First-principles data

At the GGA-PBEsol level, In5AlN6 in P31m (remark: doubtful: it includes the strain energy of another functional's geometry) shows a formation energy of -0.37 eV per atom.
According to GGA-PBE, Ti2HfPb3O9 in P4/mmm (remark: doubtful: it includes the strain energy of another functional's geometry) has a formation energy of -2.30 eV per atom.
At the PBE+U level, TaMnSr3O7 in Aea2 shows a formation energy of -3.10 eV per atom.
According to PET-OMAD-S (machine-learned potential), Al2InPt in P-3m1 has a formation energy of -0.43 eV per atom.
At the GGA-PBE level, Ir5Rh5Ni2B3 in Pmma shows a formation energy of -0.06 eV per atom.
According to GGA-PBEsol, Mn2LiAgO4 in Pmm2 has a formation energy of -1.40 eV per atom.
According to SevenNet-0 (machine-learned potential), Cu3Ni in Pm-3m has a formation energy of 0.03 eV per atom.
According to GGA-PBEsol, Ti2PbBaO6 in P4/mmm has a formation energy of -2.83 eV per atom.
At the GGA-PBEsol level, ordered Sn0.5Ge0.5 in P6_3/mmc (remark: doubtful: it relaxed to a cell whose proportions differ from the given one's by over 8%) shows a formation energy of 0.15 eV per atom.
At the r²SCAN level, Ca5Ge3H in I4/mcm (remark: doubtful: it includes the strain energy of another functional's geometry) shows a formation energy of -0.72 eV per atom.
According to SevenNet-l3i5 (machine-learned potential), a sheet of SnGeSe2 has a formation energy of -0.28 eV per atom.
According to GGA-PBEsol, Zn4S3O in Cm has a formation energy of -0.90 eV per atom.
According to SCAN, AlGaIn2Sb4 in R3m (remark: doubtful: it includes the strain energy of another functional's geometry) has a formation energy of -0.16 eV per atom.
According to PET-MAD-S 1.6+D3(BJ) (machine-learned potential), Cd2ZnTe3 in Cc has a formation energy of -0.55 eV per atom.
According to WC, Ga2SbB3N6 in P3m1 (remark: doubtful: it includes the strain energy of another functional's geometry) has a formation energy of -0.17 eV per atom.
At the r²SCAN level, SnCd3In2O8 in Cm shows a formation energy of -1.52 eV per atom.